| compound | space group | system | functional | remark | result |
|---|---|---|---|---|---|
| Bi<sub>2</sub>Si<sub>3</sub>O<sub>9</sub> | P6<sub>3</sub>/m, No. 176 | Zn substitutional on Bi (Zn<sub>Bi</sub>), 1 in 4 | DFT (r2SCAN) | doubtful: a missing or small moment may come from starting with too little spin, or none | calculated widest gap near the Fermi level 4.613 eV; calculated gap between filled and empty levels 0.000 eV |
| YNi<sub>2</sub>Sb<sub>2</sub> | - | film, in (100) orientation,, about 9 Å thick (on the ordered crystal's own axes), with Fe for the outermost Ni | HSEsol | - | calculated band gap 0.00 eV |